Compound  Space group  Case  Functional  Result
Sr₇CaRh₂O₁₂  R32, #155  -  DFT-r2SCAN  mean force-constant self-term for Sr 119 N/m; mean force-constant self-term for Ca 159 N/m; mean force-constant self-term for Rh 506 N/m; mean force-constant self-term for O 139 N/m
2H-AgGaO2  P63/mmc  electrons  HSE06 with spin–orbit coupling  thermopower at 600 K for a doping level of 1e+18 cm⁻³ -461 μV/K; thermopower at 600 K for a doping level of 1e+19 cm⁻³ -267 μV/K; thermopower at 600 K for a doping level of 1e+20 cm⁻³ -103 μV/K